* CdAgYCl6 (#163): r2SCAN+rVV10 normalized first moment of the occupied Cl 3p projected density of states about the VBM -2.40 eV